Computed values

formula  system  theory  remark  result
free pair of neutral sodium and lutetium atoms  lowest state found, head-on (180° c.m. scattering), c.m. energies  scalar-relativistic MP2  not checked against measurements  r_min at 1000 eV 0.519 Å; r_min at 3000 eV 0.357 Å
free pair of neutral ruthenium and indium atoms  lowest state found, head-on (180° c.m. scattering), c.m. energies  scalar-relativistic PBE0  not checked against measurements  r_min at 1000 eV 0.702 Å; r_min at 3000 eV 0.505 Å
free pair of neutral fluorine and mercury atoms  lowest state found, head-on (180° c.m. scattering), c.m. energies  scalar-relativistic Hartree-Fock  not checked against measurements  r_min at 1000 eV 0.516 Å; r_min at 3000 eV 0.3503 Å
free pair of neutral hydrogen and rubidium atoms  lowest state found, head-on (180° c.m. scattering), c.m. energies  scalar-relativistic CCSD(T)  not checked against measurements  r_min at 3000 eV 0.0918 Å